Calculated properties

| Formula | Case | Theory | Remark | Difference of the As 3d binding energy from that of gaseous AsH3 (the solid's counted from the valence band maximum of Si, and the gas's from the vacuum level) [eV] |
|---|---|---|---|---|
| SiO₂/Si(001) interface | added As atom (bonded to 3 Si at 2.39 to 2.42 Å; 0.5 Å into the Si from the interface) at a Si dangling bond (backed by three Si, a model of the Pb1 centre) with As in place of the Si (charge 0; 0.5 Å into the Si from the interface) in a stack | PBEsol ΔSCF on HSE06 geometries | atoms' shifts narrowly missed their lab check; one small model of the interface | -7.80 |